Simulation summary

- non-crystalline In-Ga oxide of metal composition In:Ga = 3:1, Ga atom (neighbours O at 1.87, 1.91, 1.95, 1.95 and 2.04 Å; nearest metal In at 2.99 Å; 2.52 Å from the defect) at interstitial H (charge +1; as a hydroxyl; nearest metals Ga at 2.4 Å, In at 2.5 Å, Ga at 2.5 Å, In at 2.6 Å and In at 3.3 Å): r2SCAN (remark: not checked against measurements; a learned potential made the glass; without the cell's charged background, about 0.2 eV higher per unit of positive charge; with the core hole its sign may differ) initial-state Ga 1s core-level shift (CLS) from the mean Ga binding energy in the defect-free film -0.03 eV, Ga 1s binding energy shift without final-state effects, relative to the same atom in the absence of the defect 0.29 eV
- non-crystalline Ga2O3, Ga atom (bonded to 5 O; to 4 O without the defect; 3.83 Å from the defect) at an O vacancy holding one H (charge -1; as H on metal; the missing O was bonded to 4 Ga; nearest metals Ga at 1.9 Å, Ga at 2.1 Å, Ga at 2.2 Å, Ga at 2.3 Å and Ga at 3.2 Å): r2SCAN (remark: not checked against measurements; a learned potential made the glass; metals trap two of the electrons, and in HSE06 such forms are almost never as stable as charge +1; without the cell's charged background, about 0.2 eV higher per unit of positive charge; with the core hole its sign may differ) initial-state Ga 1s core-level shift (CLS) from the mean Ga binding energy in the defect-free film 0.15 eV, Ga 1s binding energy shift without final-state effects, relative to the same atom in the absence of the defect -0.06 eV
- non-crystalline InGaZnO4, Ga atom (bonded to 5 O; 3.14 Å from the defect) at an O vacancy holding two H (charge 0; as two H on metals; the missing O was bonded to 1 Ga and 2 Zn; nearest metals Zn at 1.5 Å, Zn at 2.7 Å, Zn at 2.8 Å, Zn at 3.5 Å and Ga at 3.5 Å): r2SCAN (remark: not checked against measurements; a learned potential made the glass; the structure isn't a minimum in HSE06; includes a lasting rearrangement of the glass; with the core hole its sign may differ) initial-state Ga 1s core-level shift (CLS) from the mean Ga binding energy in the defect-free film 0.07 eV, Ga 1s binding energy shift without final-state effects, relative to the same atom in the absence of the defect -0.05 eV
- amorphous indium gallium zinc oxide with an atomic ratio of In:Ga:Zn = 1:3:6, Ga atom (bonded to 4 O; 2.21 Å from the defect) at interstitial H (charge -1; as H on metal; nearest metals Ga at 1.7 Å, Zn at 1.8 Å, Ga at 2.2 Å, Ga at 2.6 Å and In at 3.5 Å): r2SCAN (remark: not checked against measurements; a learned potential made the glass; usually not the lowest form at this charge; without the cell's charged background, about 0.2 eV higher per unit of positive charge; with the core hole its sign may differ) initial-state Ga 1s core-level shift (CLS) from the mean Ga binding energy in the defect-free film -0.36 eV, Ga 1s binding energy shift without final-state effects, relative to the same atom in the absence of the defect -0.06 eV
- non-crystalline In-Ga oxide of metal composition In:Ga = 1:1, Ga atom (bonded to 4 O; 3.60 Å from the defect) at an O vacancy holding two H (charge +2; as one H on metal and a hydroxyl; the missing O was bonded to 2 In and 1 Ga; nearest metals Ga at 1.9 Å, In at 2.3 Å, In at 2.3 Å, Ga at 3.6 Å and In at 3.7 Å): r2SCAN (remark: not checked against measurements; a learned potential made the glass; without the cell's charged background, about 0.2 eV higher per unit of positive charge; with the core hole its sign may differ) initial-state Ga 1s core-level shift (CLS) from the mean Ga binding energy in the defect-free film -0.03 eV, Ga 1s binding energy shift without final-state effects, relative to the same atom in the absence of the defect 0.21 eV
- amorphous In-Ga-Zn oxide (In:Ga:Zn = 1:4:1), Ga atom (bonded to 5 O; 2.73 Å from the defect) at interstitial H (charge +1; as a hydroxyl; nearest metals Ga at 2.5 Å, Ga at 2.5 Å, Ga at 2.7 Å, Ga at 2.7 Å and Ga at 2.8 Å): r2SCAN (remark: not checked against measurements; a learned potential made the glass; without the cell's charged background, about 0.2 eV higher per unit of positive charge; with the core hole its sign may differ) initial-state Ga 1s core-level shift (CLS) from the mean Ga binding energy in the defect-free film 0.15 eV, Ga 1s binding energy shift without final-state effects, relative to the same atom in the absence of the defect 0.18 eV
- amorphous In-Ga-Zn oxide (In:Ga:Zn = 1:1:4), Ga atom (bonded to 4 O; 2.56 Å from the defect) at an O vacancy holding one H (charge +1; as H on metal; the missing O was bonded to 1 In, 1 Ga and 1 Zn; nearest metals In at 1.8 Å, Zn at 2.5 Å, Ga at 2.6 Å, In at 3.2 Å and Zn at 3.4 Å): r2SCAN (remark: not checked against measurements; a learned potential made the glass; without the cell's charged background, about 0.2 eV higher per unit of positive charge; with the core hole its sign may differ) initial-state Ga 1s core-level shift (CLS) from the mean Ga binding energy in the defect-free film 0.16 eV, Ga 1s binding energy shift without final-state effects, relative to the same atom in the absence of the defect 0.22 eV
- amorphous indium gallium zinc oxide with an atomic ratio of In:Ga:Zn = 10:1:1, Ga atom (bonded to 4 O; 3.11 Å from the defect) at an O vacancy holding one H (charge +1; as H on metal; the missing O was bonded to 4 In; nearest metals In at 2.0 Å, In at 2.3 Å, In at 2.6 Å, In at 2.7 Å and Ga at 3.4 Å): r2SCAN (remark: not checked against measurements; a learned potential made the glass; without the cell's charged background, about 0.2 eV higher per unit of positive charge; with the core hole its sign may differ) initial-state Ga 1s core-level shift (CLS) from the mean Ga binding energy in the defect-free film 0.10 eV, Ga 1s binding energy shift without final-state effects, relative to the same atom in the absence of the defect 0.04 eV
- amorphous indium gallium zinc oxide with an atomic ratio of In:Ga:Zn = 1:2:1, Ga atom (bonded to 5 O; 2.97 Å from the defect) at interstitial H (charge +1; as a hydroxyl; nearest metals Ga at 2.5 Å, In at 2.7 Å, Zn at 2.7 Å, In at 2.9 Å and Ga at 2.9 Å): r2SCAN (remark: not checked against measurements; a learned potential made the glass; without the cell's charged background, about 0.2 eV higher per unit of positive charge; with the core hole its sign may differ) initial-state Ga 1s core-level shift (CLS) from the mean Ga binding energy in the defect-free film -0.15 eV, Ga 1s binding energy shift without final-state effects, relative to the same atom in the absence of the defect -0.03 eV
- amorphous In-Ga-Zn oxide (In:Ga:Zn = 2:1:1), Ga atom (bonded to 4 O; 2.67 Å from the defect) at an O vacancy holding one H (charge +1; as H on metal; the missing O was bonded to 2 In and 1 Ga; nearest metals In at 2.1 Å, In at 2.4 Å, Zn at 2.6 Å, Ga at 2.7 Å and Zn at 3.1 Å): r2SCAN (remark: not checked against measurements; a learned potential made the glass; without the cell's charged background, about 0.2 eV higher per unit of positive charge; with the core hole its sign may differ) initial-state Ga 1s core-level shift (CLS) from the mean Ga binding energy in the defect-free film 0.21 eV, Ga 1s binding energy shift without final-state effects, relative to the same atom in the absence of the defect 0.24 eV
- non-crystalline In-Ga oxide of metal composition In:Ga = 1:2, Ga atom (bonded to 4 O; 3.80 Å from the defect) at an O vacancy (charge 0; the missing O was bonded to 1 In and 2 Ga; nearest metals Ga at 1.6 Å, Ga at 1.8 Å, In at 2.2 Å, Ga at 3.2 Å and Ga at 3.5 Å): r2SCAN (remark: not checked against measurements; a learned potential made the glass; with the core hole its sign may differ) initial-state Ga 1s core-level shift (CLS) from the mean Ga binding energy in the defect-free film 0.38 eV, Ga 1s binding energy shift without final-state effects, relative to the same atom in the absence of the defect 0.20 eV
- amorphous indium gallium zinc oxide with an atomic ratio of In:Ga:Zn = 1:3:2, Ga atom (with a share of the trapped electrons; neighbours O at 1.90, 1.92 and 1.93 Å; nearest metal Ga at 2.57 Å; 1.55 Å from the defect) at an O vacancy (charge 0; the missing O was bonded to 2 Ga and 1 Zn; nearest metals Ga at 1.5 Å, Ga at 1.8 Å, Zn at 2.7 Å, Ga at 3.4 Å and Zn at 3.5 Å): r2SCAN (remark: not checked against measurements; a learned potential made the glass; with the core hole its sign may differ) initial-state Ga 1s core-level shift (CLS) from the mean Ga binding energy in the defect-free film 0.16 eV, Ga 1s binding energy shift without final-state effects, relative to the same atom in the absence of the defect 0.47 eV